Calculated properties

compound; space group; system; method; result; observed
MgScZr; No. 107; -; MS0; "mean density of states in a window of roughly ±0.2 eV centred on E_F 0.766 states/eV per atom; average v_F 2.713 10⁵ m/s"; -
YFe2Ge2; No. 139; -; MVS; total magnetic moment per atom 0.99 Bohr magnetons per atom; -
SrHfSb2O8; No. 164; -; HSE12; calculated bandgap energy 4.59 eV; -
BaNi3; No. 166; -3% isotropic strain within the (0001) plane; PBEsol; "mean density of states in a window of roughly ±0.2 eV centred on E_F 0.868 states/eV per atom; average v_F 2.867 10⁵ m/s; energy difference ΔE with respect to the unstrained lattice 28.59 meV/atom; mean in-plane stress σ_∥ (positive = tensile) -8.354 GPa"; -
ZrFeC2; No. 129; -; PBEsol; lowest Γ-point phonon frequency excluding acoustic modes (imaginary reported as negative) 118.5 cm⁻¹; -
β2-Na2UF6; -; -; PBEsol; incompressibility 53 GPa; -
Pd2Ge; No. 129; +1.2% isotropic strain within the (001) plane; r²SCAN; V/N 15.7 Å³ per atom; -
bridgmanite (magnesium metasilicate); No. 62; -; r²SCAN; incompressibility 259 GPa; bulk modulus = 246.4 GPa (bridgmanite, adiabatic)